First-principles data

cubic LiCa2ReO6 (space group Fm-3m, No. 225) by PBEsol → formation energy -2.34 eV per atom
tetragonal YAgTi2O6 (space group I-42m, No. 121) by MS2 (remark: doubtful: it includes the strain energy of another functional's geometry) → formation energy -2.85 eV per atom